Calculated properties

r2SCAN meta-GGA gives ordered Cd0.75Hg0.25O (Pm-3m, no. 221) an atomic volume of 13.4 Å³/atom. HSEsol predicts that LiSr2AgO4 (P4/mmm, no. 123) (under uniaxial strain of +1.5% in the [001] direction) has a calculated smallest direct gap of 2.511 eV, an elastic strain energy of 1.569 meV atom⁻¹ and a σ_uniaxial (tensile > 0) of 2.494 GPa. r2SCAN meta-GGA predicts that KAg2SbSe4 (I-42m, no. 121) (-1% (100) biaxial strain) has a min. optical phonon freq. at Γ (imag. as negative) of 27.83 cm⁻¹. r2SCAN meta-GGA gives Tl6MoO12 (R-3, no. 148) an atomic volume of 13.6 Å³/atom. r2SCAN+SOC predicts that ordered Ti3Ge0.5Si0.5 (P-6m2, no. 187) has a formation energy of -0.47 eV atom⁻¹. r2SCAN+SOC predicts that Mg4RhPd (P4/mmm, no. 123) has a calculated band gap of 0.00 eV. r2SCAN meta-GGA predicts that 10H-zinc sulfide (P63mc, no. 186) (-2.4% biaxial strain parallel to (0001), zero out-of-plane strain) has a min. optical phonon freq. at Γ (imag. as negative) of 27.09 cm⁻¹, an average electronic part of the relative permittivity of 5.446, a polarization-averaged long-wavelength refractive index of 2.334 and an extraordinary minus ordinary refractive index of 0.031. Experimentally, unstrained ZnS (phase not stated) has a refractive index of 2.356 (298 K). Experimentally, unstrained ZnS (wurtzite, P63mc) has a size of the birefringence of 0.02. Experimentally, unstrained ZnS (zincblende, F-43m) has an electronic permittivity of 5.14. HSE12 gives Sc3AlN (P63/mmc) (remark: without LO-TO splitting) a highest Γ-point phonon frequency of 724 cm⁻¹. r2SCAN meta-GGA gives AgMg5 (P-62m, no. 189) an atomic volume of 20.6 Å³/atom. TM gives CoRh7 (Fm-3m) (remark: not the ground state) a magnetization M of 0.45 Bohr magnetons per atom. GGA-PBEsol gives RbScMnCl6 (P312, no. 149) (remark: without LO-TO splitting) a highest Γ-point phonon frequency of 314 cm⁻¹. HSE06 hybrid DFT predicts that Sr2ZnTe2F2 (P-4m2) (+3.6% biaxial strain in the (100) plane) has a calculated band gap of 2.07 eV. GGA-PBEsol gives Ni2Ag3 (R-3m, no. 166) (cell parameters taken from Pt2Ag3) a magnetization M of 0.11 Bohr magnetons per atom. DD-r2SCANH gives Au2N2C2SO (Pm, no. 6) a calculated band gap of 3.42 eV. GGA-PBEsol gives Mg4LaSi3 (P4/mmm, no. 123) (cell parameters taken from Mg4LaGa3) an ab-plane electron-phonon resistivity at room temperature of 49.42 μΩ-cm, a c-axis resistivity due to electron-phonon scattering at room temperature of 21.53 μΩ-cm, an electron-phonon coupling strength λ of 0.265 and an electron mean free path at room temperature of 8.690 nm. r2SCAN meta-GGA predicts that Li2GeSSe2 (Cmc21, no. 36) (remark: doubtful) has a hole effective mass (harmonic mean over directions) of 1.022 m_0.